DFT results

compound  symmetry  case  observed  theory  result
double perovskite calcium magnesium tungstate  -  -  -  HSE06  calculated smallest direct gap 5.05 eV; density 5.52 g cm⁻³; energy relative to competing phases -7 meV/atom
tetragonal antimony(III,V) oxide  P42/mnm, No. 136  -  -  r2SCAN  total magnetic moment per atom 0.0 μB per atom
half-Heusler HfNiSn  F-43m  -  density 10.5 g/cm³ (AgAsMg type, powder, X-ray density)  r2SCAN  density 10.53 g cm⁻³; energy relative to competing phases -199 meV/atom; cohesive energy per atom 5.44 eV per atom
triclinic (S2OF2)(CF4)  P1, No. 1  -  -  r2SCAN+D3  calculated band gap 2.9 eV
hexagonal BaAgAs  P63/mmc, No. 194  -  -  a fit to the RPA's screening (on r2SCAN's bands)  screening wavenumber 1.23 Å⁻¹
tetragonal chromium antimonate  I41md, No. 109  -  -  r2SCAN  E_f -2.0 eV per atom
tetragonal Ba2HfZrO6  P4/mmm, No. 123  -  -  r2SCAN  total magnetic moment per atom 0.0 μB per atom
ThIrGe  Pnma  compare: mixture  -  PBEsol  GGA-PBEsol atomic volume 19.94 Å³/atom; formation energy calculated with the PBEsol functional -0.908 eV per atom